Task: estimate the r²SCAN result for ordered Ge₀.₅Si₀.₅O₂ (100) (P2₁, no. 4) (slab thickness = 4.3 Å).
Answer: ionization potential 8.74 eV

Q: What does r²SCAN give for the (100) surface of Ga3PAs2 (Imm2) (3.9 Å film)?
A: The ionization potential is 5.58 eV.

Q: What does HSE06@PBE give for Al3 As1 Ga2 P4 (010) (Cm, no. 8) (slab thickness = 5.8 Å)?
A: The ionization potential is 5.94 eV.

Task: estimate the PBE result for O6 Sn1 Sr2 Ti1 (100) (I4/m, no. 87) (slab thickness = 5.7 Å).
Answer: ionization potential 5.38 eV

Q: What does AM05 give for the (11-20) surface of wurtzite AlN (P63mc) (6.3 Å film)?
A: The ionization potential is 5.91 eV.
In the lab, AlN (P63mc) shows an ionisation energy of 9.5 eV (air-exposed epitaxial film, unchanged after sputter and anneal, synchrotron ARUPS).

Q: What does r²SCAN give for the (010) surface of scotlandite (lead sulphite) (slab thickness = 5.4 Å)?
A: The ionization potential is 6.42 eV.

Task: estimate the PBEsol result for tetragonal hafnium(IV) oxide (100) (slab thickness = 12.4 Å).
Answer: ionization potential 5.44 eV

Q: What does LDA give for a two-dimensional (2D) nanosheet of ordered Sb₂S₁.₅Se₁.₅ (Pmn2₁, no. 31) (1 ML) (remark: doubtful)?
A: The ionization potential is 5.62 eV.

Task: estimate the PBE result for a two-dimensional (2D) nanosheet of Bi₂Te₃ (dibismuth tritelluride).
Answer: ionization potential 5.43 eV

Q: What does PBE give for B3 beryllium telluride (110) (slab thickness = 9.9 Å)?
A: The ionization potential is 5.25 eV.

Q: What does WC give for zinc-blende Si₀.₅Ge₀.₅ (110) (H-terminated 7.9 Å slab)?
A: The ionization potential is 4.48 eV.

Task: estimate the MS2 result for the (100) surface of rutile SnO2 (P42/mnm) (12.1 Å film).
Answer: ionization potential 8.27 eV
In the lab, SnO2 (P42/mnm) shows an ionisation energy of 8.6 eV.

Q: What does HSE06 give for the (010) surface of sinoite (disilicon dinitride oxide) (slab thickness = 5.5 Å)?
A: The ionization potential is 7.26 eV.

Task: estimate the PBE0@PBE result for a two-dimensional (2D) nanosheet of Al5 Ga1 Se6 (remark: doubtful).
Answer: ionization potential 6.49 eV

Task: estimate the HSE06+D3(BJ) result for a sheet of InGaS2 (P63mc) (2 layers) (remark: doubtful).
Answer: ionization potential 6.85 eV

Q: What does PBEsol+D3(BJ) give for Al1 In1 P1 Sb1 (112̄0) (R3m, no. 160) (slab thickness = 8.5 Å)?
A: The ionization potential is 5.01 eV.

Q: What does PBEsol give for Nb1 O5 V1 (010) (Cm, no. 8) (slab thickness = 5.6 Å)?
A: The ionization potential is 6.58 eV.

Task: estimate the RPBE result for the (010) surface of Ga3P2Sb (Imm2) (12.2 Å film).
Answer: ionization potential 4.40 eV

Q: What does PBE give for the (11-20) surface of Li2NbBiO6 (R-3) (10.4 Å film)?
A: The ionization potential is 7.12 eV.

Task: estimate the HSE06 result for wurtzite mercury(II) sulfide (112̄0) (slab thickness = 6.2 Å) (remark: doubtful: the cells may differ in a second way, such as a distortion that only some of them made, so their differences needn't come from the stated change).
Answer: ionization potential 6.45 eV
When HgS (phase not stated) is measured, the ionisation energy is 5.9 eV (photoelectric threshold).

Q: What does AM05 give for ordered CdS₀.₅Se₀.₅ (112̄0) (R3m, no. 160) (slab thickness = 6.3 Å)?
A: The ionization potential is 5.74 eV.

Q: What does PBE0@PBE give for Mg2 O3 Zn1 (010) (Immm, no. 71) (slab thickness = 8.5 Å)?
A: The ionization potential is 6.84 eV.

Task: estimate the PBEsol+D3(BJ) result for ordered Mg₀.₆Zn₀.₄O (001) (Immm, no. 71) (slab thickness = 7.5 Å).
Answer: ionization potential 4.10 eV

Q: What does LDA give for a two-dimensional (2D) nanosheet of As2 Ge1 Pb1 (Cm, no. 8) (2 ML)?
A: The ionization potential is 4.82 eV.

Task: estimate the HSE06 result for the (101̄0) surface of InN (indium mononitride) (slab thickness = 9.2 Å).
Answer: ionization potential 5.68 eV

Q: What does LDA give for a two-dimensional (2D) nanosheet of BN (boron nitride) (Fmm2, no. 42) (2 ML)?
A: The ionization potential is 6.05 eV.

Q: What does r²SCAN+D3(BJ) give for ordered Cd₀.₆Zn₀.₄S (010) (Cm, no. 8) (slab thickness = 6.0 Å)?
A: The ionization potential is 6.18 eV.

Q: What does PBE give for a (0001)-oriented slab of LiNbO₃ (lithium metaniobate) (about 9 Å thick, with potassium in place of the outermost lithium)?
A: The ionization potential is 3.31 eV.

Q: What does HSE06@PBE give for Ba1 O3 Sr2 (101̄0) (P3̄m1, no. 164) (slab thickness = 12.8 Å)?
A: The ionization potential is 3.72 eV.

Q: What does PBEsol give for the (010) surface of OsSbSe (P21/c) (6.3 Å film)?
A: The ionization potential is 4.80 eV.

Q: What does r²SCAN+rVV10 give for a two-dimensional (2D) nanosheet of Mo1 S1 Se1 (Cm, no. 8) (3 ML) (remark: doubtful)?
A: The ionization potential is 5.40 eV.

Task: estimate the PBEsol result for ordered ZnSe₀.₅Te₀.₅ (112̄0) (P3m1, no. 156) (slab thickness = 8.3 Å).
Answer: ionization potential 5.52 eV